Calculated properties

H at the symmetric Σ9 (114)[1-10] tilt GB in Mo (bcc), 1.19 solute atoms per nm²; RPBE (remark: the same calculation in r2SCAN missed its lab check); min. E_seg, E(most stable segregation site) − E(most stable site in bulk Mo) -0.84 eV